DFT results

Task: estimate the r²SCAN result for Ag2PbGeTe4 (Ama2).
Answer: cell parameter a 11.19 Å, b 11.45 Å, c-axis lattice parameter 7.928 Å, ρ_calc 6.579 g/cc, mean nearest-neighbour distance 2.703 Å and shortest Pb nearest-neighbour distance 3.135 Å

Task: estimate the SCAN result for zinc metastannate (R3c) (remark: doubtful: it includes the strain energy of another functional's geometry).
Answer: relative energy E_rel (reference: R32 structure) -29.18 meV/atom

Task: estimate the EAM (force field) result for FeCu (R-3m).
Answer: elastic tensor component C44 31.10 GPa, VRH Poisson's ratio 0.381, polycrystalline P-wave velocity 4.635 km/s, polycrystalline transverse sound velocity 2.032 km/s and Debye temperature from elastic constants 299.7 K

Task: estimate the LDA result for GaCuSeTe (I212121) (under biaxial strain of +1% in the (001) plane).
Answer: volume 23.5 Å3/atom

Q: What does r²SCAN give for B2AsP (R3m)?
A: The volume is 12.7 Å3/atom.

Q: What does PBEsol give for Mo2NbTiN4 (Cm)?
A: The mean density of states in a window of roughly ±0.2 eV centred on EF is 0.448 states/eV per atom.

Q: What does LAK give for Bi2GaTl (P4/mmm) (under 1.5 GPa) (remark: doubtful)?
A: The mean density of states in a window of roughly ±0.2 eV centred on EF is 0.434 states/eV per atom.

Q: What does r²SCAN give for Pb2TiSnO6 (P4/mmm)?
A: The ΔEf is -2.03 eV atom⁻¹.